DFT results

When P31c Si3N4(10-10) on R3c BiFeO3(11-20) is calculated with r2SCAN+rVV10, the work of separation per unit area is 3.28 J/m2, the shortest interatomic distance across the interface is 1.65 Å and the interface dipole Δ is 1.01 eV.
When a film of tetragonal PbTiO3(210) on BiOF(001) is calculated with r2SCAN+rVV10, the work of separation per unit area is 1.07 J/m2, the shortest interatomic distance across the interface is 2.03 Å and the interface dipole Δ is 0.598 eV.
When a film of InN(11-20) on V2Se9(110) is calculated with r2SCAN+rVV10, the work of separation per unit area is 1.11 J/m2, the shortest interatomic distance across the interface is 1.80 Å and the interface dipole Δ is -0.262 eV.
We ran r2SCAN+rVV10 on a film of PbSb2O6(10-11) on hexagonal CdS(10-10) and found that its work of separation per unit area is 0.651 J/m2, its shortest interatomic distance across the interface is 1.64 Å and its interface dipole Δ is 0.195 eV.
We ran r2SCAN+rVV10 on Fd-3m Si(110) on Immm Na2PtO2(001) and found that its work of separation per unit area is 0.565 J/m2, its shortest interatomic distance across the interface is 3.02 Å and its interface dipole Δ is 2.17 eV.
When Ti-ended Ti2AlC(0001) with an Al3Sc(111) overlayer is calculated with r2SCAN+rVV10, the interface separation energy is 3.67 J/m2, the W_ad (capped at 2γ_metal) is 3.00 J/m2, the contact angle is 0 degrees and the interface spacing is 2.46 Å.
When a film of K2SnCl6(100) on SnO2(100), lattice match 2 is calculated with r2SCAN+rVV10, the work of separation per unit area is 0.321 J/m2, the shortest interatomic distance across the interface is 2.54 Å and the interface dipole Δ is -1.71 eV.
When a film of CoPt(100) on NaAlF4(010) is calculated with r2SCAN+rVV10 (remark: this method failed a lab check: work of separation), the work of separation per unit area is 0.580 J/m2.